Computed values

r2SCAN+U+rVV10 run on V4O7 in P-1 finished: largest local moment = 1.42 Bohr magnetons, saturation magnetization = 0.63 T, ferromagnetic stabilization energy relative to the lowest competing magnetic order = 8 meV per magnetic atom
DFT-r2SCAN run on MnRh2O4 in Fd-3m, #227 finished: largest local moment = 3.93 Bohr magnetons, saturation magnetization = 0.00 T, ferromagnetic stabilization energy relative to the lowest competing magnetic order = -17 meV per magnetic atom
DFT-r2SCAN run on MnNi4Al3 in Im-3m finished: largest local moment = 3.63 Bohr magnetons, saturation magnetization = 0.00 T, Fermi-level spin polarization magnitude = 0.00 %, ferromagnetic stabilization energy relative to the lowest competing magnetic order = -17 meV per magnetic atom
DFT-r2SCAN run on CrTiO4 in Cmmm, #65 finished: largest local moment = 1.84 Bohr magnetons, saturation magnetization = 0.39 T, Fermi-level spin polarization magnitude = 100 %, ferromagnetic stabilization energy relative to the lowest competing magnetic order = 24 meV per magnetic atom
r2SCANh run on Ag6VF12 in P-1, #2 finished: largest local moment = 0.78 Bohr magnetons, saturation magnetization = 0.00 T
DFT-r2SCAN run on YFe8Ga4 in I4/mmm, #139 finished: largest local moment = 2.90 Bohr magnetons, saturation magnetization = 1.24 T, Fermi-level spin polarization magnitude = 10 %, ferromagnetic stabilization energy relative to the lowest competing magnetic order = 108 meV per magnetic atom
r2SCAN+U run on wurtzite CoO in P63mc finished: largest local moment = 2.46 Bohr magnetons, saturation magnetization = 0.00 T, ferromagnetic stabilization energy relative to the lowest competing magnetic order = -56 meV per magnetic atom [measured: CoO (NaCl type): ordered moment 3.8 μB (for Co, low temperature, type 2 structure, moment 11.5 deg from [001], neutron diffraction)]